First-principles data

r²SCAN predicts that Mg2GePbP4 (space group I-4) has a volume of 24.1 Å³/atom.
rSCAN gives hexagonal Zr3Ti3GaSb2 (space group P-62m, #189) (remark: doubtful: the cell isn't fully relaxed) a volume of 19.9 Å³/atom.